Calculated properties

We ran r²SCAN on SnCoO<sub>2</sub> (P6<sub>3</sub>/mmc, no. 194) and found that its electronic density of states near the Fermi level (within about 0.2 eV) is 0.146 states/eV per atom. When NiRu<sub>5</sub> (P-6m2, no. 187) (at a pressure of 20 GPa) is calculated with GGA-PBEsol, the electronic density of states near the Fermi level (within about 0.2 eV) is 0.888 states/eV per atom. We ran TASK on PbGe (Pmm2, no. 25) and found that its electronic density of states near the Fermi level (within about 0.2 eV) is 0.142 states/eV per atom. We ran GGA-PBEsol on InRh<sub>3</sub>Mg<sub>2</sub> (Cmmm, no. 65) (-1.5% uniaxial strain parallel to [100]) and found that its electronic density of states near the Fermi level (within about 0.2 eV) is 0.406 states/eV per atom, its strain energy is 2.084 meV/atom and its uniaxial stress σ (positive in tension) is -2.969 GPa.